Computed values

SiO2 on Si0.75Ge0.25(001) strained to Si, O atom (bonded to 2 Si at 1.59 to 1.70 Å with an angle of 161°; 2.4 Å from the defect's centre; 0.4 Å into the Si0.75Ge0.25 from the interface) at a Ge vacancy (charge 0; 2.1 Å into the Si0.75Ge0.25 from the interface) in a stack
functional: PBEsol ΔSCF on HSE06 geometries
remark: atoms' shifts narrowly missed their lab check; one small model of the interface; the alloy is an ordered stand-in; includes this model's interface dipole
O 1s BE shift (reference: mean peak position inside the amorphous SiO2, defect absent): -1.71 eV
initial-state contribution to the O 1s core-level shift relative to the mean line position inside defect-free amorphous SiO2: -0.57 eV
total minus initial-state O 1s BE shift, both measured from the mean line inside the amorphous SiO2 with the defect absent: -1.14 eV

gaseous Fe(CO)4(N2), name: tetracarbonyl(dinitrogen)iron
functional: binary-encounter-Bethe (BEB) theory on Hartree-Fock orbitals with an ωB97M-V threshold
remark: not checked against measurements; its ionization threshold is unsure
total electron ionization cross section at 8 eV: 0.0191 Å²
total electron ionization cross section at 10 eV: 0.398 Å²
total electron ionization cross section at 12 eV: 0.765 Å²
total electron ionization cross section at 15 eV: 1.32 Å²
total electron ionization cross section at 20 eV: 2.99 Å²
total electron ionization cross section at 30 eV: 7.77 Å²